Compound, Case, Theory, Remark, "lg of the substrate-to-substrate uptake rate ratio, W(110) divided by Si3N4, T = 150 °C", "lg of the substrate-to-substrate uptake rate ratio, W(110) divided by Si3N4, T = 250 °C", "lg of the substrate-to-substrate uptake rate ratio, W(110) divided by Si3N4, T = 350 °C"
clean W(110) vs. a-Si3N4 bearing 4.3 NH2/nm² and 4.3 NH/nm², "initial uptake of tetrakis(dimethylamido)hafnium after the inhibitor butanal (100 Pa; a full layer wherever it stays), gas-phase precursor at a pressure of 10 Pa", transition-state theory on rev-vdW-DF2//r2SCAN+rVV10 (no better than guessing on published processes), "this method missed its lab check on sticking probabilities; first steps on ideal surfaces, not a film's selectivity; one patch of a glass that a learned potential made; the slab has a lower form; this approach missed its lab check on selectivity; uptake on W(110) may be too high", -16.2, -13.1, -11.0